First-principles data

unterminated amorphous Al2O3, one impact of a neutral 25 eV Ar atom, normal incidence, impact line 0.79 Å from an O atom 0.6 Å below the top and 0.88 Å from an Al atom 1.2 Å below the top, slab at 0 K | r2SCAN+rVV10 on r2SCAN geometries (remark: not checked against measurements; one trajectory, not a mean; a learned potential made the glass) | permanent energy change of the relaxed substrate and any sputtered or scattered species at rest, referenced to the unbombarded substrate and free projectile 1.39 eV
amorphous gallium zinc oxide with an atomic Ga:Zn ratio of 1:5, O atom (neighbours Ga at 1.91 Å (which has 3 O), Zn at 2.01 Å (4 O), Zn at 2.09 Å (4 O), Zn at 2.11 Å (4 O); 3.04 Å from the defect) at an O vacancy holding one H (charge 0; as H on metal; the missing O was bonded to 1 Ga and 2 Zn; nearest metals Ga at 1.6 Å, Zn at 1.9 Å, Zn at 1.9 Å, Zn at 2.9 Å and Ga at 3.2 Å) | HSE06 on r2SCAN geometries (remark: not checked against measurements; a learned potential made the glass; it may ionize in a larger cell; this form is never the stable one in HSE06) | ¹⁷O isotropic hfcc -53.4 MHz | principal ¹⁷O hyperfine coupling constant of smallest magnitude -41.8 MHz | principal ¹⁷O hyperfine coupling constant of intermediate magnitude -42.3 MHz | largest-magnitude principal component of the oxygen-17 hyperfine interaction -76.1 MHz
ligand loss from adsorbed Ru(cyclo[C(CHCH3)CHCHCHCHCH])(chd) to give Ru(chd)* and cyclo[C(CHCH3)CHCHCHCHCH]* on Ru(0001), chd: 1,3-cyclohexadiene | r2SCAN+rVV10//rev-vdW-DF2 (remark: the same calculation in rev-vdW-DF2 missed its lab check; an adsorbate's ring lies on the surface, and has nearly left its metal; the barrier may be too low, as DFT didn't follow the whole path) | forward activation barrier from the adsorbed reactant 0.36 eV
amorphous indium zinc oxide with an atomic In:Zn ratio of 2:1, In atom (bonded to 6 O at 2.08 to 2.41 Å), melt-quench model no. 4, without defects | r2SCAN with semicore states (remark: such values missed their lab check, which had only other elements; a learned potential made the glass) | C_Q(¹¹⁵In) 267 MHz
amorphous indium gallium zinc oxide with an atomic ratio of In:Ga:Zn = 3:2:1, Zn atom (neighbours O at 1.98, 1.98 and 1.99 Å; H at 1.67 Å; nearest metal Zn at 3.15 Å; 1.67 Å from the defect) at an O vacancy with one H 2.4 Å away (charge -1; as H on metal; the missing O was bonded to 1 In, 1 Ga and 2 Zn; the metals nearest to the vacant site are In at 1.7 Å, In at 1.9 Å, Ga at 2.5 Å, In at 2.5 Å and In at 3.4 Å) | LAK on r2SCAN geometries (remark: such values missed their lab check; a learned potential made the glass; it may ionize in a larger cell; metals trap two of the electrons, and in HSE06 such forms are almost never as stable as charge +1) | zinc-67 quadrupolar coupling C_Q -13.1 MHz | quadrupolar asymmetry parameter ηQ 0.27
molybdenum disilicide (MoSi2) in I4/mmm, No. 139, cleavage along a (001) plane doped with Ir at Mo sites, C11b structure, 2.44 Ir per nm² or 1 per 4 primitive cells of the plane, charge-neutral cell, cleaved between atomic planes 1.33 Å apart, Si-terminated on both sides | r2SCAN+rVV10 on r2SCAN geometries (remark: not checked against measurements) | change in unrelaxed cleavage energy per Ir atom with respect to the pristine crystal -1.30 eV | maximum traction under rigid separation (estimated at the r2SCAN peak-traction opening) 34.2 GPa | peak traction change Δσ_max/σ_max,0 relative to the pure crystal (estimated at the r²SCAN peak opening) -5.9 %
zirconium disilicide (ZrSi2) in Cmcm, No. 63, oxygen interstitial, O2 partial pressure of 1 bar, provided no compound precipitates | RPBE on rescaled r2SCAN geometries (remark: not checked against measurements; beyond the dilute limit, so only a formal value) | log10 of the equilibrium concentration of dissolved O in atoms per host atom at 100 °C 6.7 | log10 of the equilibrium concentration of dissolved O in atoms per host atom at 400 °C 1.6 | log10 of the equilibrium concentration of dissolved O in atoms per host atom at 800 °C -0.7
one excess La atom in amorphous Si-rich silicon nitride (SiN) hydrogenated to 13 at.% H, for q = +1, averaged over cells with only the lowest-energy site of each counted | r²SCAN (remark: this method missed its lab check; the glass is a bond-switching model) | shortest La–X distance (X = any atom) 2.27 angstrom